DFT results

- baddeleyite (zirconia), iridium on the zirconium site (Ir_Zr), charge +1, spin 1, about C1 symmetry, nucleus: Zr with 7 O at 2.04 to 2.39 Å, 3.37 Å from the atom with the most spin: PBEsol on HSE06 geometries (remark: hardly checked against measurements for such a metal; the ground state is unsure; the isotropic part lacks core polarization) anisotropic component (A∥ − A_iso)/2 of the ⁹¹Zr hyperfine tensor -1.23 MHz